Simulation summary

crystal & symmetry & case & method & remark & result \\
\hline
wurtzite AlN & P63mc & O on N's site next to interstitial N & r²SCAN & O_N–N_i(+3) is lower with its parts further apart; the host may rearrange around O_N–N_i(+3); O_N–N_i(+2) is lower with its parts further apart; the host may rearrange around O_N–N_i(+2) & triple donor level (3+/2+) above Ev -0.59 eV \\
Ti2Ru3As2 (titanium ruthenium arsenide) & R3m & silicon-for-arsenic substitution, Wyckoff site 3a, (x, y, z) = (0, 0, 0.25), atomic chemical potentials minimizing the defect formation energy & r2SCAN with HSE06 band edges & - & defect formation energy of the 0 charge state for EF at the valence band edge 0.62 eV; defect formation energy of the -1 charge state for EF at the valence band edge 0.62 eV \\
CaIn2As2 (calcium indium arsenide) & R-3m & (10-14) slab, top layer In, then As & r2SCAN+rVV10 & - & direction-averaged surface stress (tensile positive) 0.2 N/m \\
InVO4 & Cmcm & In on V's site & r2SCAN with HSE06 band edges & - & no. of unpaired e⁻ (charge +3) 1; no. of unpaired e⁻ (charge +2) 2; no. of unpaired e⁻ (charge +1) 1; no. of unpaired e⁻ (charge 0) 0.00; no. of unpaired e⁻ (charge -2) 0.00 \\